Calculated properties

We ran DFT-PBE on tetragonal CaPt₂CdH (P4/mmm) and found that its net magnetization is 0.00 μB/atom.
When cubic W₃Pt (Pm3̄n) is calculated with DFT-r2SCAN, the 1/α at 30.4 nm (TDDFT) is 13.5 nm, the 1/α at 58.4 nm (TDDFT) is 4.6 nm, the reflectivity at 30.4 nm (TDDFT) is 0.80 % and the reflectivity at 58.4 nm (TDDFT) is 32.8 %.
We ran DFT-r2SCAN on ScMoCN (P63mc) and found that its net magnetization is 0.00 μB/atom.
We ran r2SCAN, of the electrons alone on hexagonal Zr₂N₂Se (P6₃/mmc) and found that its optical index n is 3.058 and its birefringence is 0.088.
When orthorhombic Pb₃O₂Br₂ (Pnma) is calculated with r2SCAN+rVV10, the electron effective mass is 0.48 m₀.
We ran HSE06+D3 on orthorhombic Zn₂SeIBr (Imm2) and found that its net magnetization is 0.00 μB/atom.
When tetragonal CsBiOSe (P4/nmm) is calculated with PBEsol, harmonic, the lowest Γ-point optical phonon frequency (PBEsol, negative if imaginary) is 40 cm⁻¹, the GGA-PBEsol frequency of the top Gamma-point phonon excluding the LO shift is 621 cm⁻¹, the lowest phonon frequency at cell-doubling q-points (PBEsol, negative if imaginary) is 20 cm⁻¹, the most negative imaginary-mode wavenumber calculated with the PBEsol functional (0 if none) is 0 cm⁻¹, the phonon ω_max (PBEsol) is 627 cm⁻¹ and the centroid of the PBEsol phonon density of states is 135 cm⁻¹.
When monoclinic Zn₂BeH₂F₄ (C2) is calculated with DFT-r2SCAN, the V/N is 11.9 Å³/atom.
We ran DFT-PBEsol on monoclinic SrBi₂O₄ (C2/m) and found that its electron effective mass is 0.49 m₀.
We ran DFT-HSE06 on LiBeP (P4/nmm) and found that its theoretical bandgap energy is 1.75 eV.
When hexagonal ZrCu₂Be₃ (P6/mmm) is calculated with phonons alone in PBEsol, at 300 K, the electron mean free path λ (300 K) is 8.9 nm.
When TiPd3Cd2H (P4/mmm) is calculated with DFT-r2SCAN, the net magnetization is 0.16 μB/atom.
When Li4CaSeS2 (R-3m) is calculated with DFT-HSE06, the net magnetization is 0.00 μB/atom.
We ran DFT-r2SCAN on tetragonal Zn₄P₂Se (P4₂/nmc) and found that its V/N is 19.4 Å³/atom.
We ran DFT-r2SCAN on monoclinic Ba(N₃)I (P2₁/m) and found that its formation energy from the elements is -0.77 eV/atom.
When Sr2AlVO6 (Fm-3m) is calculated with DFT-r2SCAN, the V/N is 10.9 Å³/atom.
When orthorhombic Ag₂InS₂I (Cmc2₁) is calculated with r2SCAN+rVV10, the net magnetization is 0.00 μB/atom.
We ran DFT-r2SCAN on monoclinic AgAlWO₅ (Cc) and found that its volumetric mass density is 6.43 g/cm^3, its energy relative to the most stable decomposition products is 61 meV atom⁻¹ and its atomization energy per atom is 5.77 eV/atom.
When hexagonal Ni₃Sb (P6₃/mmc) is calculated with DFT-PBEsol, the intrinsic resistivity at 300 K is 17.2 micro-ohm cm.
We ran DFT-r2SCAN on orthorhombic LuAlGeO₅ (Pbam) and found that its volumetric mass density is 7.14 g/cm^3, its energy relative to the most stable decomposition products is 12 meV atom⁻¹ and its atomization energy per atom is 6.23 eV/atom.
We ran DFT-PBE on tetragonal ScNi₂Si₂ (I4/mmm) and found that its net transport spin polarization along the majority-spin direction is 0.0 %.
When orthorhombic SnGeSe₃ (Cmc2₁) is calculated with r2SCAN+rVV10, the volumetric mass density is 4.92 g/cm^3, the energy relative to the most stable decomposition products is 70 meV atom⁻¹ and the atomization energy per atom is 3.43 eV/atom.
When cubic NaLaW₂O₆ (Fm3̄m) is calculated with DFT-r2SCAN, the V/N is 12.3 Å³/atom.
We ran an independent-particle absorption spectrum (r2SCAN+rVV10, shifted to HSE06's gap) on triclinic Li₂SeCl₆ (P1) (gap: HSE06, wavelength: 589, thickness: 500) and found that its theoretical energy of the absorption threshold above the fundamental gap is 0.15 eV, its polarization-dependent absorption edge shift is 0.10 eV, its α at λ = 589 nm is 0.00 per μm, its theoretical maximum solar cell efficiency for a film 500 nm thick is 0.7 %, its refractive index at a wavelength of 589 nm is 2.28 and its optical anisotropy Δn (589 nm) is 0.057.
We ran r2SCAN+U on hexagonal Zn₂Mo₃O₈ (P6₃mc) and found that its modulus of elasticity in shear is 75 GPa and its Young's modulus is 199 GPa.
We ran DFT-r2SCAN on orthorhombic K₂NbO₃Cl (Aem2) and found that its clamped-ion permittivity ε∞ computed with the r2SCAN functional is 3.63.
We ran r2SCAN with independent particles and HSE06's gap, at long wavelengths on orthorhombic Cs₂CdTiSe₄ (Fddd) and found that its Δn(ω→0) in the IPA is 0.102 and its n(0) (IPA) is 2.09.
We ran DFT-HSE06 on Cs3GaWO6 (Cmc21) and found that its theoretical smallest direct gap is 4.92 eV.
When cubic Rb₂NaTlF₆ (Fm3̄m) is calculated with DFT-r2SCAN, the frequency of the lowest-lying optical mode is -33 cm⁻¹.
When orthorhombic BeB₂C₂ (Pmm2) is calculated with DFT-r2SCAN, the volumetric mass density is 2.30 g/cm^3, the energy relative to the most stable decomposition products is 170 meV atom⁻¹, the atomization energy per atom is 6.26 eV/atom and the DOS(EF) is 0.08 per eV per atom.
We ran scattering in proportion to the density of states in r2SCAN with spin-orbit coupling on trigonal copper(I) chloride (P3̄m1) (temperature: 600, doping: 21) and found that its Seebeck coefficient at 600 K and a hole concentration of 10²¹ cm⁻³ with a scattering rate proportional to the density of states is 249 μV/K.
We ran DFT-r2SCAN on orthorhombic CuScSnS₃ (Cmc2₁) and found that its net magnetization is 0.00 μB/atom.